Sr2ZnPN in P21/m, for T = 300 K
functional: r²SCAN
median free path of the heat carriers: 31 nm
median vg of heat-carrying phonons: 2.5 km/s
κ-weighted median phonon relaxation time: 11 ps